{"compound": "TaCeN3", "space_group": "Pnma", "method": "r2SCAN meta-GGA", "density [g/cm³]": 9.54, "cohesive energy [eV/atom]": 6.80}
{"compound": "Y4RhSi3", "space_group": "C2/m", "method": "r2SCAN meta-GGA", "density [g/cm³]": 5.12, "energy above competing phases [meV/atom]": 95, "cohesive energy [eV/atom]": 5.32, "states at Fermi level [per eV per atom]": 0.39}
{"compound": "ordered Hf0.5Ti0.5O2", "space_group": "P2/c", "method": "DFT (PBE)", "density [g/cm³]": 7.06, "energy above competing phases [meV/atom]": 29, "cohesive energy [eV/atom]": 7.26, "experiment": "Hf0.5Ti0.5O2 (Pbcn): density 7.21 g/cm³"}
{"compound": "BaAg2TiS4", "space_group": "I-42m", "method": "r2SCAN meta-GGA", "density [g/cm³]": 4.56, "energy above competing phases [meV/atom]": 10, "cohesive energy [eV/atom]": 4.29}
{"compound": "Pb4SBr6", "space_group": "Imm2", "method": "r2SCAN+rVV10", "density [g/cm³]": 6.64, "energy above competing phases [meV/atom]": 24, "cohesive energy [eV/atom]": 3.18}
{"compound": "Ni7Ca3B2", "space_group": "R-3m", "method": "r2SCAN meta-GGA", "density [g/cm³]": 5.79, "cohesive energy [eV/atom]": 4.58, "states at Fermi level [per eV per atom]": 0.21}
{"compound": "C-type CrP3O9", "method": "r2SCAN+U", "density [g/cm³]": 3.09, "energy above competing phases [meV/atom]": -45}
{"compound": "CrY2Te4", "space_group": "P2/m", "method": "DFT (PBE)", "density [g/cm³]": 5.68, "cohesive energy [eV/atom]": 4.10, "states at Fermi level [per eV per atom]": 0.45}
{"compound": "WCrRa2O6", "space_group": "I4/mmm", "method": "r2SCAN+U", "density [g/cm³]": 8.99}
{"compound": "vacancy-ordered double perovskite PtCs2Br6", "space_group": "Fm-3m", "method": "r2SCAN meta-GGA", "density [g/cm³]": 4.95, "energy above competing phases [meV/atom]": -148, "cohesive energy [eV/atom]": 2.91}
{"compound": "AlRhCoFe", "space_group": "F-43m", "method": "DFT (PBE)", "density [g/cm³]": 7.99, "cohesive energy [eV/atom]": 5.22, "states at Fermi level [per eV per atom]": 0.34}
{"compound": "Mo4RbO12", "space_group": "C2/m", "method": "r2SCAN+rVV10", "density [g/cm³]": 4.19, "energy above competing phases [meV/atom]": 10, "cohesive energy [eV/atom]": 5.64, "states at Fermi level [per eV per atom]": 0.08}